Mn diffusion along the Σ19 (331)[1-10] symmetric tilt grain boundary in fcc Cu | r2SCAN meta-GGA (remark: this method missed its lab check) | activation energy Q for diffusion parallel to [1-10], incl. any defect formation: 1.23 eV | activation energy Q for diffusion parallel to [11-6], incl. any defect formation: 1.45 eV | change in diffusion activation energy from bulk to boundary (direction of lowest activation energy): -0.66 eV | ΔQ + E_seg for the direction of lowest activation energy, with ΔQ = Qgb − Q_bulk: -0.88 eV
GaAs (space group F-43m) doped with 6.9×10²⁰ cm⁻³ Zr occupying 3.12% of the Ga sublattice, periodic charge-neutral doping, pristine r2SCAN lattice constants, SOC not included | r2SCAN meta-GGA (remark: not checked against measurements) | second-lowest majority-spin Zr d conduction-band level, mean energy above the VBM: 2.15 eV | E_min − E_VBM of the second-lowest majority-spin Zr d level in the conduction band: 1.95 eV | top of the second-lowest spin-majority Zr d sub-band lying in the conduction band relative to the valence band maximum: 2.26 eV | filling of the second-lowest majority-spin Zr d level in the conduction band: 0.0 % | Zr weight of the second-lowest majority-spin Zr d level in the CB: 29 %
Si(CH3)(NH2)2–NHSiH3 + H2O (aqueous Si–N cleavage assisted by NH3, SiCN cluster model), with 3 extra explicit water molecules and 1 M etchant, via an associative route | LC-ωPBE-D3(BJ)/SMD//B3LYP-D4 (remark: this method missed its lab check; ωB97M-V's Si-N barriers are far below those from measured etch rates) | ΔG‡(25 °C, largest rise from reactants or any earlier minimum): 77.0 kJ mol⁻¹ | base-10 logarithm of the per-bond Eyring rate in s⁻¹ at 25 °C and an etchant concentration of 1 mol L⁻¹: -0.7
rhombohedral Bi2Te3 (space group R-3m), Se on Te's site, on the 3a site with 6 Bi neighbours at a mean 3.27 Å, in the growth that favours it most, with chemical potentials relative to the elements of -0.82 eV for Se and -0.45 eV for Te | r2SCAN+rVV10 with HSE06 band edges (remark: the defect may not keep this charge in a larger cell; not checked against measurements) | formation energy at the VBM for charge state -2: 2.62 eV
amorphous oxide with a metal composition of In:Ga:Zn = 2:1:2, defect-free | r2SCAN meta-GGA (remark: such values missed their lab check; a learned potential made the glass) | mean size of the quadrupole coupling C_Q of ⁶⁷Zn, highest of 7 quenched samples: 24.0 MHz | 1σ of the mean absolute ⁶⁷Zn C_Q over 7 quenched samples: 1.8 MHz | gallium-71 mean absolute C_Q (average of 7 quenched samples): 16.5 MHz | gallium-71 mean absolute C_Q (min of 7 quenched samples): 15.6 MHz | gallium-71 mean absolute C_Q (max of 7 quenched samples): 18.4 MHz | 1σ sample-to-sample spread in the mean absolute ⁷¹Ga quadrupolar coupling constant C_Q across 7 quenched samples: 1.0 MHz
the reaction H2O* + O* → 2 OH* on Al/Ru-terminated RuAl(110) | harmonic transition-state theory on RPBE//rev-vdW-DF2 | common logarithm of the rate constant of the forward reaction in s⁻¹ per site, at 200 °C and unit coverages: 7.7 | common logarithm of the rate constant of the forward reaction in s⁻¹ per site, at 300 °C and unit coverages: 8.4 | common logarithm of the rate constant of the forward reaction in s⁻¹ per site, at 400 °C and unit coverages: 8.9 | 300 °C reverse rate constant per site at unit coverages, log10(k/s⁻¹): 7.9
Ar solute at the CSL-matched Cu(111)‖Ru(0001) interface, 1 solute per 0.72 nm², 13:12 surface unit cell match, twist angle 16.1°, Ru strain -2.7% and -2.7% | r2SCAN meta-GGA (remark: not checked against measurements; an idealized interface, with no sites tried inside the Ru) | solute segregation energy to the lowest-energy site from a substitutional site in bulk Cu (negative if bound): -0.54 eV
the aqueous cleavage of the Ge-Ge bond of GeH3-GeH3 (a cluster model of germanium) by water (helped by NH3), 3 further explicit waters, etchant at 1 mol/L, direct path with no adduct | LC-ωPBE-D3(BJ)/SMD//B3LYP-D4 (remark: this method missed its lab check; the change with temperature is unreliable; ωB97M-V's barriers for Ge and SiGe are far above those from measured etch rates) | base-10 logarithm of the per-bond Eyring rate in s⁻¹ at 80 °C and an etchant concentration of 1 mol L⁻¹: -9.4